Simulation summary

* Cu [Fm-3m], ordered alloy with Hf on 1 of 16 Cu sites, neutral Cu15Hf cell with Im-3m symmetry, [110] tension, lateral contraction and shears free to relax: RPBE Cauchy stress at 1% tensile strain 0.91 GPa, Cauchy stress at 2.5% tensile strain 2.06 GPa, Cauchy stress at 5% tensile strain 3.08 GPa, Cauchy stress at 6.2% tensile strain 3.22 GPa, Cauchy stress at 7.5% tensile strain 3.18 GPa, Cauchy stress at 10% tensile strain 2.10 GPa